[rev-vdW-DF2] α-cristobalite SiO2(101) with 4.9 single silanols per nm², band of the Si-O stretch of OH bonded to Si (mixed with the motion of the slab's own bonds; 2 modes per cell) at the reacting site before the step O-HfCl3* + tBuOH → O-HfCl2(OtBu)* + HCl (earlier: HfCl4 binds at O-H and loses Cl as HCl), 1.6 nm² cell: ⟨d⟩ of the stretching bonds = 1.629 Å